Simulation summary

Formula, Space group, System, Functional, Remark, Electron effective mass [m_e]
ordered Mg0.375Cd0.25Zn0.375Te, Cmm2, -, DFT (PBEsol), -, 0.11
AlGaO3, Cm, -, DFT (PBE), -, 0.32
PdNa2C2, P-3m1, biaxially strained by +1.2% in the (0001) plane, DFT (PBEsol), -, 0.21
ordered In0.6Ga0.4P0.8As0.2, R3m, -, r2SCAN meta-GGA, -, 0.07
ordered W0.5Mo0.5S2, P-6m2, +1% uniaxial deformation along [11-20], GFN1-xTB (tight binding), doubtful: it relaxed to a cell whose proportions differ from the given one's by over 8%, 0.84
TaPb2BiO6, Pmm2, -, DFT (PBEsol), -, 0.54
magnesium selenide, P63mc, sheared by +3.6% between the [11-20] and [1-100] axes, DFT-LDA, -, 0.18
ordered SrHf0.5Ti0.5O3, P4/mmm, -3% uniaxial deformation along [100], DFT (PBE), -, 0.59